Calculated properties

Al3Ga3N5P (P3m1, trigonal) (-1% uniaxial strain along [1-100]) was studied in GGA-PBE, where its cell volume per atom equals 12 A^3/atom.
Within GGA-PBEsol, Zr5Ge3 (P6_3/mcm, hexagonal) (+3% uniaxial strain along [0001]) is found to have a cell volume per atom of 20 A^3/atom.